Computed values

* Y/W co-doped tetragonal Hf₀.₅Zr₀.₅O₂ (P42/nmc) with 6.25% Y and 3.12% W on the cation sites, stress-free, one quasi-random Zr15Hf14Y2WO64 cell: DFT (PBEsol) (remark: the same calculation in r2SCAN+rVV10 missed its lab check) direction-averaged clamped-strain static permittivity 45.6, lowest principal low-frequency permittivity at constant strain, electronic plus ionic 23.2, intermediate principal value of the clamped static dielectric tensor 47.7, largest principal static dielectric constant at fixed strain 65.9